Calculated properties

Formula, Space group, System, Method, Result, expt.
SrLaPd, "C2/m, No. 12", -, r2SCAN, plasma frequency ωp 2.27 eV; rms band velocity at the Fermi level 3.06 ×10⁵ m/s; interconnect figure of merit ρλ 30.9 ×10⁻¹⁶ Ω m²; min. plasma freq. 1.77 eV; maximum plasma frequency 2.69 eV; electrical resistivity times electron mean free path (ρ·λ) for transport along the best axis 22.7 ×10⁻¹⁶ Ω m², -
AgPdBr4, "C2/c, No. 15", -, HSE06, calculated minimum direct band gap 1.11 eV, -
CsKCaI4, I4mm, -, r2SCAN+rVV10, ΔEf -1.74 eV per atom, -
ordered BaHf0.5Zr0.5O3, "Fm-3m, No. 225", -, r2SCAN, splitting of the top two valence bands 0.00 eV, -
CePaS3, Pnma, -, r2SCAN, net magnetic moment μ 0.00 μB per atom, -
SrNiIrSn2, "I-4m2, No. 119", -, r2SCAN, avg. Bader vol. (Sr) 19.2 Å3; avg. Bader vol. (Ni) 16.6 Å3; avg. Bader vol. (Ir) 26.1 Å3; avg. Bader vol. (Sn) 24.6 Å3, -
Ag4SbTe, P4/mmm, -, r2SCAN, imaginary dielectric function ε2 (interband only) at 3 eV 12; imaginary dielectric function ε2 (interband only) at 5 eV 8.4, -
Mg2RuGa6, P-3m1, 99Ru Mössbauer spectrum, r2SCAN, Ru IS vs. Ru metal -0.52 mm/s; Mössbauer quadrupole coupling of ruthenium -0.43 mm/s; Ru-site Vzz -5.57 ×10²¹ V/m²; electric field gradient asymmetry η at the ruthenium nucleus 0.00, -
Mn2Pt4Cu3, "C2/m, No. 12", -, r2SCAN, modulus of the Mn atomic spin moment with SO coupling 3.96 Bohr magnetons, -
NaTl2Sc3F12, R-3m, -, r2SCAN, ΔEf -3.59 eV per atom, -
Y2MnIr4Si3, "P-4m2, No. 115", -, r2SCAN, largest spin magnetic moment in an atom-centered sphere 3.36 Bohr magnetons, -
Mg6NiCoO8, "P4/mmm, No. 123", -, r2SCAN+U, magnitude of the Co quadrupole coupling constant 109 MHz; highest nuclear quadrupole resonance frequency of cobalt 23.0 MHz, -
Mn3GeI8, "R-3m, No. 166", -, r2SCAN+U+rVV10, largest spin magnetic moment in an atom-centered sphere 4.63 Bohr magnetons, -
La2O3, "R-3c, No. 167", -, r2SCAN, shear modulus 41.6 GPa; E-modulus 110 GPa; Poisson's ratio ν 0.33; mass density 6.14 g/cm^3; bulk modulus 95.7 GPa; universal anisotropy index A^U 0.48, "La2O3 (A-type hexagonal, P-3m1): bulk modulus 113 GPa; La2O3 (P-3m1): density 6.51 g/cm³ (theoretical full density)"
Y3CoPd, P21/m, -, r2SCAN, ΔEf -0.39 eV per atom, -
MnFe5Al4, "Pmm2, No. 25", -, r2SCAN, plasma frequency ωp 1.90 eV; rms band velocity at the Fermi level 1.89 ×10⁵ m/s; interconnect figure of merit ρλ 29.1 ×10⁻¹⁶ Ω m²; min. plasma freq. 1.55 eV; maximum plasma frequency 2.34 eV; electrical resistivity times electron mean free path (ρ·λ) for transport along the best axis 20.5 ×10⁻¹⁶ Ω m², -